First-principles data

Formula  Symmetry  System  Theory  Remark  Result
PdIn  Pm-3m, no. 221  niobium-on-indium substitution (Nb_In), 1 in every 16 substituted  PBEsol  -  electronic density of states near the Fermi level (within about 0.4 eV) 0.465 states/eV per atom
Ta2Co3Au2  R-3m  neutral Au vacancy, 28-atom cell  r2SCAN  doubtful  mean radial displacement of the defect's first coordination shell (positive outward) -0.068 Å; maximum host-atom displacement Δr_max 0.155 Å
V4ZnGeC2  P-6m2, no. 187  (11-20) slab, 4.4 Å slab  LDA  doubtful: it includes the strain energy of another functional's geometry  surface energy γ 2.97 J/m²
lithium orthoantimonate  P2/c, no. 13  -  LDA  -  theoretical band-gap energy 2.93 eV
CuBiS2  Fdd2, no. 43  (100) slab, 3.8 Å slab  PBEsol  -  VBM depth below vacuum 4.41 eV
cuprite cuprous oxide  -  germanium-on-copper substitution (Ge_Cu), 6.25% Ge doping  PBEsol  doubtful  net spin magnetisation per cell 0.310 Bohr magnetons; maximum site-projected spin moment 0.025 Bohr magnetons
ordered SrSi0.5Ge0.5S3  Fm-3m, no. 225  -  LDA  -  E_form -1.13 eV/atom
silver metaborate  C2/c, no. 15  (001) slab, 9.5 Å slab  r2SCAN  -  conduction band minimum below the vacuum level 4.32 eV